According to ωB97M-V//ωB97X-D3(BJ), gaseous WClBr (name: bromochlorotungsten) (remark: a ground state's spin is unsure) has an E(cation, optimized) − E(cation, neutral geometry) of -0.25 eV.
At the ωB97M-V//ωB97X-D3(BJ) level, gaseous SiH2(NEtMe) (name: (ethylmethylamido)dihydridosilicon) shows an E(cation, optimized) − E(cation, neutral geometry) of -0.87 eV and an anion energy change on optimisation from the neutral molecule's geometry of -0.71 eV.
At the ωB97M-V//ωB97X-D3(BJ) level, gaseous SiF2Cl2 (name: dichlorodifluorosilane) shows an E(cation, optimized) − E(cation, neutral geometry) of -0.58 eV.
According to ωB97M-V//ωB97X-D3(BJ), gaseous c-C4F8 (name: octafluorocyclobutane) has an E(cation, optimized) − E(cation, neutral geometry) of -0.71 eV.
According to ωB97M-V//ωB97X-D3(BJ), gaseous cyclohexene has an E(cation, optimized) − E(cation, neutral geometry) of -0.27 eV.
According to ωB97M-V//ωB97X-D3(BJ), gaseous ZrH2 (name: zirconium dihydride) has an E(cation, optimized) − E(cation, neutral geometry) of -0.09 eV and an anion energy change on optimisation from the neutral molecule's geometry of -0.06 eV.
At the ωB97M-V//ωB97X-D3(BJ) level, gaseous ScMe2 (name: dimethylscandium) shows an E(cation, optimized) − E(cation, neutral geometry) of -0.14 eV and an anion energy change on optimisation from the neutral molecule's geometry of -0.01 eV.
At the ωB97M-V//ωB97X-D3(BJ) level, gaseous Hf(NEtMe) (name: (ethylmethylamido)hafnium) shows an E(cation, optimized) − E(cation, neutral geometry) of -0.15 eV.
According to ωB97M-V//ωB97X-D3(BJ), gaseous SnH2(NH2)2 (name: diamidodihydridotin) has an E(cation, optimized) − E(cation, neutral geometry) of -0.62 eV.
According to ωB97M-V//ωB97X-D3(BJ), gaseous VO(OMe)2 (name: dimethoxooxovanadium) has an E(cation, optimized) − E(cation, neutral geometry) of -0.38 eV and an anion energy change on optimisation from the neutral molecule's geometry of -0.36 eV.
At the ωB97M-V//ωB97X-D3(BJ) level, gaseous Ti(OiPr)2 (name: diisopropoxotitanium) shows an E(cation, optimized) − E(cation, neutral geometry) of -0.25 eV and an anion energy change on optimisation from the neutral molecule's geometry of -0.05 eV.
According to ωB97M-V//ωB97X-D3(BJ), gaseous HfCp2Cl (name: chlorobis(cyclopentadienyl)hafnium) has an E(cation, optimized) − E(cation, neutral geometry) of -0.07 eV and an anion energy change on optimisation from the neutral molecule's geometry of -0.09 eV.
According to ωB97M-V//ωB97X-D3(BJ), gaseous PH2(NCO) (name: (isocyanato)phosphine) has an E(cation, optimized) − E(cation, neutral geometry) of -0.60 eV.
At the ωB97M-V//ωB97X-D3(BJ) level, gaseous TaCl4(OiPr) (name: tetrachloro(isopropoxo)tantalum) shows an E(cation, optimized) − E(cation, neutral geometry) of -1.14 eV and an anion energy change on optimisation from the neutral molecule's geometry of -0.30 eV.
According to ωB97M-V//ωB97X-D3(BJ), gaseous GaCl3(NMe3) (name: trichloro(trimethylamine)gallium) has an energy change of the cation on relaxation from the neutral geometry (cation consists of weakly bound fragments) of -1.64 eV.
According to ωB97M-V//ωB97X-D3(BJ), gaseous RhF2Cl (name: chlorodifluororhodium) has an E(cation, optimized) − E(cation, neutral geometry) of -0.08 eV.